Simulation summary

formula; symmetry; theory; remark; average electron effective mass [mₑ]
LiTlGeF6; P312; PBEsol; -; 0.63
In4BiSb3S4; P1; r²SCAN+rVV10; -; 0.18
MgCd2ZnSe4; Pmm2; r2SCAN; -; 0.14
TlAgSe; P4/nmm; r2SCAN; -; 0.17
HfSnGe2O8; Cm; rev-vdW-DF2; -; 0.36
BeCd3Te3Se; R3m; MS2; -; 0.13
BaSrTe2O8; R-3; r2SCAN; -; 0.51
BaPb2I6; R-3m; TASK; -; 0.50
Al2HfO5; C2/c; r²SCAN+D3(BJ)-ATM; doubtful; 1.12
NaVOCl4; C2; rVV10; doubtful; 2.35
ordered CdAs1.5P0.5; C2; TASK; -; 0.25
SrLiAs; P63/mmc; r²SCAN+rVV10; -; 0.42
Ga2Se2S; Cm; LDA; -; 0.13
Co4Sb3AsS4; P1; PBEsol; doubtful; 2.59
ordered Mg0.5Zn0.5Se; R-3m; HSE06; -; 0.23
Ag5H4F; R-3m; r2SCAN; -; 0.08
Ca2SnGeSe4; P2/m; PBEsol; -; 0.20
Pb2F2ClBr; P4mm; PBEsol; -; 0.40
CsK2F3; P-3m1; N12; -; 0.49
ordered Sn0.75Ge0.25S2; P1; rev-vdW-DF2; -; 0.29
Ba4Te3O; Pm-3m; OFR2; -; 0.39
Ga3BP3As; Amm2; PBEsol; -; 0.27
CsAgSe; P4/nmm; PBEsol; -; 0.16
potassium azide (KN3); R-3m; PBEsol; -; 1.09